{"formula": "monoclinic Ga₂O₃", "case": "Al_Ga-Li_Ga complex, charge +1, spin 3/2, on the Ga site with 4 O at a mean 1.84 Å and the Ga site with 6 O at a mean 2.00 Å, about C1 symmetry, nucleus: O with 2 Ga at 1.90 to 2.01 Å and 1 Li at 1.92 Å, 2.97 Å from the atom with the most spin", "xc": "r²SCAN on HSE06 geometries", "remark": "the ground state is unsure", "¹⁷O C_Q [MHz]": -10.7, "Voronoi atomic spin population ρ [electrons]": 0.748}
{"formula": "amorphous In-Ga oxide (In:Ga = 1:1)", "case": "O atom (bonded to 1 In and 2 Ga; 2.79 Å from the defect) at interstitial H (charge -1; as H on metal; nearest metals Ga at 1.5 Å, Ga at 2.6 Å, Ga at 2.9 Å, In at 2.9 Å and Ga at 3.0 Å)", "xc": "DFT-r2SCAN", "remark": "not checked against measurements; a learned potential made the glass; usually not the lowest form at this charge; includes a lasting rearrangement of the glass; without the cell's charged background, about 0.2 eV higher per unit of positive charge; with the core hole its sign may differ", "initial-state O 1s core-level shift (CLS) from the mean O binding energy in the defect-free film [eV]": -0.11, "O 1s binding energy shift in the initial-state approximation, relative to the same atom without the defect [eV]": 0.25}